Task: estimate the r²SCAN+SOC result for Na$_2$LiNb$_3$Rh$_3$In$_3$ (#44) (remark: doubtful).
Answer: electron band mass 0.23 mₑ

Task: estimate the MS2 result for U$_2$SO$_3$Cl$_4$ (#160) (remark: doubtful).
Answer: electron band mass 6.59 mₑ

Task: estimate the DFT-PBEsol result for InGa$_2$Al$_3$Sb$_6$ (#146) (remark: doubtful: the gap is so narrow that the bands may be inverted).
Answer: electron band mass 0.04 mₑ

Task: estimate the DFT-r2SCAN result for Mg$_8$S$_6$TeSe (#121).
Answer: electron band mass 0.31 mₑ

Q: What does DFT (LDA) give for K$_3$ScH$_4$F$_2$ (#2)?
A: The electron band mass is 1.30 mₑ.

Q: What does AM05 give for zirconium orthogermanate (#141)?
A: The electron band mass is 0.66 mₑ.

Task: estimate the r²SCAN+rVV10 result for a 2D form of WMoS$_3$Te (#6) (number of layers: 1).
Answer: electron band mass 0.50 mₑ

Task: estimate the optB88-vdW result for CaMgAgInSe$_4$ (#82).
Answer: electron band mass 0.17 mₑ